Calculated properties

At the DD-RSH-CAM level, ScAlO2Cl2 (Pmm2) shows a theoretical band gap of 7.37 eV.
According to GGA-PBEsol, Rb2Li2ThO4 (C2/m) (+0.75% biaxial strain in the (010) plane) has a theoretical band gap of 3.54 eV.
At the HSE level, Ac2O3 (P-3m1) (at 8 GPa) shows a theoretical band gap of 5.26 eV.
At the HSE level, Ca6ZrSe8 (Fm-3m) (under 4 GPa pressure) shows a theoretical band gap of 2.37 eV.
As measured, V2O5 (Pmmn) has a band gap of 2.2 eV. At the HSE06+D3(BJ) level, shcherbinaite (vanadium(V) oxide) shows a theoretical band gap of 3.55 eV.
According to optPBE-vdW, MgAl2Te4 (P4/nbm) has a theoretical band gap of 0.00 eV.
According to HSE, Ti3VC2 (R-3m) has a theoretical band gap of 0.00 eV.
According to DFT-LDA, LuGa4N5 (I4/m) has a theoretical band gap of 0.90 eV.
According to HSE, Ta2Ni2Sn (Cmmm) has a theoretical band gap of 0.00 eV.
At the MGGAC level, W2CuPd3 (Pmm2) (at the lattice parameters of W2PtPd3) shows a theoretical band gap of 0.00 eV.
According to r²SCAN, TaZrV2N4 (Pmm2) has a theoretical band gap of 0.00 eV.
At the HISS level, Zn5AgSi (P4/mmm) shows a theoretical band gap of 0.00 eV.
According to GGA-PBEsol, K3TeO3F3 (R3) has a theoretical band gap of 2.75 eV.
At the HSE level, WIr (Cmmm) shows a theoretical band gap of 0.00 eV.
According to vdW-DF-C09, AsTeBr (P6_3mc) (at the lattice parameters of AsSeBr) has a theoretical band gap of 0.51 eV.
At the HSE level, Y2In2BN5 (R-3m) shows a theoretical band gap of 1.67 eV.